Calculated properties

- Cs2LiIrBr6 [P-3m1], (11-20) surface, 7.4 Å film: HISS VBM depth below vacuum 6.68 eV
- CrInScF6 [No. 5], (100) surface, 8.7 Å film: r2SCAN+rVV10 VBM depth below vacuum 5.22 eV